Simulation summary

trigonal Sn2Si4C5Ge in P3m1, under biaxial strain of +3% in the (0001) plane by PET-OMat-S (machine-learned potential) => elastic strain energy 21.60 meV per atom, ⟨σ∥⟩ (tension positive) 7.947 GPa
tetragonal AgCoAl in I4mm, under biaxial strain of +1.5% in the (001) plane by PBEsol => strain perpendicular to the (001) plane -2.046 %
cubic PbTiO3 by GW (G0W0 from LDA) => calculated lowest direct bandgap 2.815 eV
monoclinic WVO4 in Pc, with the lattice vectors of TiVO4 by r2SCAN (remark: doubtful: the average over energy may be far from the value at the Fermi level itself, and can even change the other way) => DOS near EF (about ±0.4 eV) 0.399 states/eV per atom